With r2SCAN+rVV10, we obtain for NiTa2Te5 [Cmcm] a states at the Fermi level of 0.22 per eV per atom.